Task: estimate the optB88-vdW//rev-vdW-DF2 result for an overlayer of SiF on Si-terminated CoSi2(111) (1.12 nm² cell) (remark: not checked against measurements).
Answer: adlayer formation energy per adsorbate at 0.9 nm⁻², from HF(g), SiH4(g) and H2(g) -1.57 eV, adlayer formation energy per adsorbate at 3.6 nm⁻², from HF(g), SiH4(g) and H2(g) -1.70 eV, adlayer formation energy per adsorbate at 5.4 nm⁻², from HF(g), SiH4(g) and H2(g) -1.68 eV, adlayer formation energy per adsorbate at 8.1 nm⁻², from HF(g), SiH4(g) and H2(g) -1.63 eV, adlayer formation energy per adsorbate at 9.0 nm⁻², from HF(g), SiH4(g) and H2(g) -1.55 eV and adlayer formation energy per adsorbate at 9.9 nm⁻², from HF(g), SiH4(g) and H2(g) -1.48 eV

Task: estimate the RPBE//rev-vdW-DF2 result for surface-bound OH on the (111) facet of copper (0.9 nm² cell).
Answer: average formation energy per adsorbate at a coverage of 1.1 nm⁻², relative to gas-phase H2O and H2 0.44 eV, average formation energy per adsorbate at a coverage of 4.4 nm⁻², relative to gas-phase H2O and H2 0.47 eV, average formation energy per adsorbate at a coverage of 6.7 nm⁻², relative to gas-phase H2O and H2 0.47 eV, average formation energy per adsorbate at a coverage of 8.9 nm⁻², relative to gas-phase H2O and H2 0.50 eV, average formation energy per adsorbate at a coverage of 13.3 nm⁻², relative to gas-phase H2O and H2 0.80 eV and average formation energy per adsorbate at a coverage of 14.4 nm⁻², relative to gas-phase H2O and H2 0.93 eV

Task: estimate the optB88-vdW//rev-vdW-DF2 result for surface-bound OH on the (110) facet of tungsten (1.14 nm² cell).
Answer: average formation energy per adsorbate at a coverage of 0.9 nm⁻², relative to gas-phase H2O and H2 -1.34 eV, average formation energy per adsorbate at a coverage of 3.5 nm⁻², relative to gas-phase H2O and H2 -1.35 eV, average formation energy per adsorbate at a coverage of 5.3 nm⁻², relative to gas-phase H2O and H2 -1.36 eV, average formation energy per adsorbate at a coverage of 7.0 nm⁻², relative to gas-phase H2O and H2 -1.36 eV, average formation energy per adsorbate at a coverage of 8.8 nm⁻², relative to gas-phase H2O and H2 -1.34 eV and average formation energy per adsorbate at a coverage of 10.5 nm⁻², relative to gas-phase H2O and H2 -1.33 eV

Task: estimate the r²SCAN+rVV10//rev-vdW-DF2 result for IrSi(011) (axes b < a < c), Si-terminated, with an atomic N adlayer (1.57 nm² cell) (remark: not checked against measurements).
Answer: integral formation energy per adsorbate at 0.6 nm⁻², referred to gaseous N2 0.74 eV

Q: What does rev-vdW-DF2 give for an adlayer of atomic Br on Mo(111) (1.2 nm² cell) (remark: lies above a mixture of thinner and denser layers in rev-vdW-DF2)?
A: The integral formation energy per adsorbate at 2.5 nm⁻², referred to gaseous Br2 is -2.89 eV.

Q: What does r²SCAN+rVV10//rev-vdW-DF2 give for an adlayer of NH on Si-terminated TiSi2(111) in the C54 phase (1.36 nm² cell) (remark: not checked against measurements; the surface itself rearranges; lies above a mixture of thinner and denser layers in rev-vdW-DF2)?
A: The average formation energy per adsorbate at a coverage of 8.8 nm⁻², relative to gas-phase NH3 and H2 is -0.47 eV.

Task: estimate the r²SCAN+rVV10//rev-vdW-DF2 result for layer of C adatoms on the (211) surface of Ir (1.09 nm² cell) (remark: the surface itself rearranges; at best metastable in rev-vdW-DF2; lies above a mixture of thinner and denser layers in rev-vdW-DF2; may be far too high, as forms that rebuild the surface were set aside).
Answer: average formation energy per adsorbate at a coverage of 12.8 nm⁻², relative to gas-phase CH4 and H2 2.16 eV

Task: estimate the r²SCAN+rVV10//rev-vdW-DF2 result for Si-terminated TaSi2(10-12) with an adlayer of H atoms (1.53 nm² cell) (remark: not checked against measurements).
Answer: integral formation energy per adsorbate at 0.7 nm⁻², referred to gaseous H2 -0.46 eV, integral formation energy per adsorbate at 2.0 nm⁻², referred to gaseous H2 -0.46 eV, integral formation energy per adsorbate at 3.9 nm⁻², referred to gaseous H2 -0.36 eV, integral formation energy per adsorbate at 7.9 nm⁻², referred to gaseous H2 -0.29 eV, integral formation energy per adsorbate at 9.8 nm⁻², referred to gaseous H2 -0.27 eV and integral formation energy per adsorbate at 13.8 nm⁻², referred to gaseous H2 -0.25 eV

Task: estimate the RPBE//rev-vdW-DF2 result for Si-terminated NiSi2(111) with an adlayer of I atoms (1.15 nm² cell) (remark: not checked against measurements).
Answer: integral formation energy per adsorbate at 0.9 nm⁻², referred to gaseous I2 -1.07 eV, integral formation energy per adsorbate at 1.7 nm⁻², referred to gaseous I2 -1.08 eV, integral formation energy per adsorbate at 2.6 nm⁻², referred to gaseous I2 -1.06 eV, integral formation energy per adsorbate at 3.5 nm⁻², referred to gaseous I2 -0.95 eV, integral formation energy per adsorbate at 4.3 nm⁻², referred to gaseous I2 -0.89 eV and integral formation energy per adsorbate at 5.2 nm⁻², referred to gaseous I2 -0.79 eV

Q: What does rev-vdW-DF2 give for an adlayer of Cp on Si-terminated tetragonal WSi2(112) (1.24 nm² cell) (remark: not checked against measurements; the surface itself rearranges; a forced packing, past saturation)?
A: The average formation energy per adsorbate at a coverage of 5.6 nm⁻², relative to gas-phase CH4 and H2 is 5.82 eV and the average formation energy per adsorbate at a coverage of 6.4 nm⁻², relative to gas-phase CH4 and H2 is 6.35 eV.

Q: What does optB88-vdW//rev-vdW-DF2 give for layer of H adatoms on the (111) surface of Pt (1.29 nm² cell)?
A: The integral formation energy per adsorbate at 14.8 nm⁻², referred to gaseous H2 is -0.29 eV, the integral formation energy per adsorbate at 17.1 nm⁻², referred to gaseous H2 is -0.23 eV, the integral formation energy per adsorbate at 21.8 nm⁻², referred to gaseous H2 is -0.17 eV and the integral formation energy per adsorbate at 23.3 nm⁻², referred to gaseous H2 is -0.13 eV.

Q: What does r²SCAN+rVV10//rev-vdW-DF2 give for layer of O adatoms on the (111) surface of Ni (0.85 nm² cell) (remark: not checked against measurements; a forced packing, past saturation)?
A: The integral formation energy per adsorbate at 18.9 nm⁻², referred to gaseous O2 is -1.25 eV.

Task: estimate the rev-vdW-DF2 result for O adatom layer on RhAl(110) terminated by both Al and Rh atoms (1.01 nm² cell) (remark: not checked against measurements; the surface itself rearranges; at best metastable in rev-vdW-DF2; may be far too high, as forms that rebuild the surface were set aside).
Answer: integral formation energy per adsorbate at 15.8 nm⁻², referred to gaseous O2 -2.55 eV

Q: What does RPBE//rev-vdW-DF2 give for surface-bound HCOO on the (10-15) facet of ruthenium (1.35 nm² cell) (remark: a forced packing, past saturation)?
A: The adlayer formation energy per adsorbate at 11.8 nm⁻², from H2O(g), CH4(g) and H2(g) is 2.84 eV.

Task: estimate the optB88-vdW//rev-vdW-DF2 result for an adlayer of acac on Ru/Si-terminated CsCl-type RuSi(110) (0.97 nm² cell, acac: acetylacetonate) (remark: not checked against measurements).
Answer: adlayer formation energy per adsorbate at 1.0 nm⁻², from CH4(g), H2O(g) and H2(g) 4.33 eV, adlayer formation energy per adsorbate at 2.1 nm⁻², from CH4(g), H2O(g) and H2(g) 4.16 eV, adlayer formation energy per adsorbate at 3.1 nm⁻², from CH4(g), H2O(g) and H2(g) 4.49 eV, adlayer formation energy per adsorbate at 4.1 nm⁻², from CH4(g), H2O(g) and H2(g) 4.61 eV and adlayer formation energy per adsorbate at 5.1 nm⁻², from CH4(g), H2O(g) and H2(g) 5.01 eV

Task: estimate the rev-vdW-DF2 result for an adlayer of CH3O on Mo/N-terminated β-Mo2N(001) (1.08 nm² cell) (remark: not checked against measurements).
Answer: adlayer formation energy per adsorbate at 0.9 nm⁻², from CH4(g), H2O(g) and H2(g) -0.05 eV, adlayer formation energy per adsorbate at 2.8 nm⁻², from CH4(g), H2O(g) and H2(g) -0.03 eV, adlayer formation energy per adsorbate at 4.6 nm⁻², from CH4(g), H2O(g) and H2(g) -0.05 eV, adlayer formation energy per adsorbate at 5.6 nm⁻², from CH4(g), H2O(g) and H2(g) -0.05 eV, adlayer formation energy per adsorbate at 7.4 nm⁻², from CH4(g), H2O(g) and H2(g) -0.05 eV and adlayer formation energy per adsorbate at 8.3 nm⁻², from CH4(g), H2O(g) and H2(g) -0.01 eV